Simulation summary

an O vacancy near the interface of amorphous HfO2 on amorphous In3GaZn2O8, 6.6 Å into the amorphous In3GaZn2O8 from interface 2, at a site bonded to 1 Ga + 1 In + 1 Zn, Fermi level at the VBM of amorphous In3GaZn2O8, against O2 molecules by HSE06 (remark: one site in one model; the defect moves or rebonds away from this site; a nearby site is lower; a lower state of another sort isn't counted; not checked against measurements) => formation energy (q = +1) 2.21 eV